Computed values

Br6MgTi (R-3); WC; elastic stiffness coefficient c13 19.59 GPa; elastic stiffness coefficient c33 62.51 GPa; elastic stiffness coefficient c44 20.87 GPa; Hill-averaged Poisson ratio 0.240; isotropic aggregate V_P 3.540 km/s; aggregate shear-wave velocity V_S 2.070 km/s
Pt3Zr (I4/mmm); optB88-vdW; elastic stiffness coefficient c13 179.9 GPa; elastic stiffness coefficient c33 312.4 GPa; elastic stiffness coefficient c44 110.6 GPa; Hill-averaged Poisson ratio 0.322; isotropic aggregate V_P 4.479 km/s; aggregate shear-wave velocity V_S 2.297 km/s
AlHfMg2 (P4/mmm); DFT-HSE06; elastic stiffness coefficient c13 41.27 GPa; elastic stiffness coefficient c33 135.0 GPa; elastic stiffness coefficient c44 66.74 GPa; Hill-averaged Poisson ratio 0.229
MgIrF6 (R-3); DFT-PBEsol; elastic stiffness coefficient c13 23.50 GPa; elastic stiffness coefficient c33 74.60 GPa; elastic stiffness coefficient c44 39.83 GPa; highest spin moment of any atom 0.548 Bohr magnetons; Hill-averaged Poisson ratio 0.116; isotropic aggregate V_P 3.277 km/s
Al7As4Sb3 (R3); DFT-r2SCAN; elastic stiffness coefficient c13 32.69 GPa; elastic stiffness coefficient c33 133.0 GPa; elastic stiffness coefficient c44 34.58 GPa; Hill-averaged Poisson ratio 0.253; calculated Vickers hardness (empirical relation) 5.875 GPa; isotropic aggregate V_P 5.447 km/s
InPd2Pt (P4/mmm); DFT-r2SCAN; elastic stiffness coefficient c13 161.1 GPa; elastic stiffness coefficient c33 219.7 GPa; elastic stiffness coefficient c44 80.40 GPa; Hill-averaged Poisson ratio 0.366; isotropic aggregate V_P 4.320 km/s; aggregate shear-wave velocity V_S 1.984 km/s
LaRhH6 (R-3m); DFT-PBEsol; elastic stiffness coefficient c13 39.75 GPa; elastic stiffness coefficient c33 107.7 GPa; elastic stiffness coefficient c44 43.70 GPa; Hill-averaged Poisson ratio 0.228; isotropic aggregate V_P 4.808 km/s; aggregate shear-wave velocity V_S 2.853 km/s
TaCr2AlC2 (P63/mmc); DFT-r2SCAN; elastic stiffness coefficient c13 93.49 GPa; elastic stiffness coefficient c33 322.5 GPa; elastic stiffness coefficient c44 110.1 GPa; highest spin moment of any atom 1.940 Bohr magnetons; Hill-averaged Poisson ratio 0.241; isotropic aggregate V_P 6.499 km/s
CsHI2 (I4/mcm); DFT (LDA); elastic stiffness coefficient c13 10.14 GPa; elastic stiffness coefficient c33 13.81 GPa; elastic stiffness coefficient c44 3.99 GPa; Hill-averaged Poisson ratio 0.339; isotropic aggregate V_P 2.113 km/s; aggregate shear-wave velocity V_S 1.042 km/s
ScNi2Zn (P4/mmm); DFT-r2SCAN; elastic stiffness coefficient c13 103.1 GPa; elastic stiffness coefficient c33 215.3 GPa; elastic stiffness coefficient c44 59.88 GPa; Hill-averaged Poisson ratio 0.342
CsMg2Cd2As3 (P-4m2); DFT-r2SCAN; elastic stiffness coefficient c13 13.85 GPa; elastic stiffness coefficient c33 42.43 GPa; elastic stiffness coefficient c44 12.25 GPa; Hill-averaged Poisson ratio 0.245; isotropic aggregate V_P 3.406 km/s; aggregate shear-wave velocity V_S 1.980 km/s
NaCrTe2 (R-3m), on the lattice of AgCrTe2; PET-OMat-S (machine-learned potential) (remark: doubtful: the result may have an error that comes from the set-up or the analysis); elastic stiffness coefficient c13 40.10 GPa
AgAlGeSe4 (I-4); DFT-PBEsol; elastic stiffness coefficient c13 31.19 GPa; elastic stiffness coefficient c33 53.61 GPa; elastic stiffness coefficient c44 28.29 GPa; Hill-averaged Poisson ratio 0.273; isotropic aggregate V_P 3.504 km/s; aggregate shear-wave velocity V_S 1.958 km/s
zirconium(IV) telluride (R-3m); DFT (LDA); elastic stiffness coefficient c13 16.56 GPa; elastic stiffness coefficient c33 48.05 GPa; elastic stiffness coefficient c44 5.32 GPa; Hill-averaged Poisson ratio 0.315
ordered Hf0.5Zr0.5Fe2 (P-3m1), in the HfTiFe4 lattice; DFT-r2SCAN; elastic stiffness coefficient c13 111.7 GPa; elastic stiffness coefficient c33 325.9 GPa; elastic stiffness coefficient c44 84.03 GPa; highest spin moment of any atom 2.474 Bohr magnetons; Hill-averaged Poisson ratio 0.275; isotropic aggregate V_P 5.657 km/s
FeInNV2 (P4/mmm), in the FeCo2InN lattice; DFT-r2SCAN; elastic stiffness coefficient c13 183.6 GPa; elastic stiffness coefficient c33 433.2 GPa; elastic stiffness coefficient c44 141.3 GPa; highest spin moment of any atom 2.104 Bohr magnetons; Hill-averaged Poisson ratio 0.322; isotropic aggregate V_P 7.192 km/s